Simulation summary

Ta3NbNi12 in P4/mmm by r²SCAN => volume 12.0 Å³/atom
Ag2BeSiSe2S2 in Pc by a search for surface states (r2SCAN+rVV10) => calculated total in-gap energy width of surface states 0.07 eV, calculated energy by which filled surface states extend into the bandgap 0.07 eV, calculated energy depth to which empty surface states extend into the bandgap 0.00 eV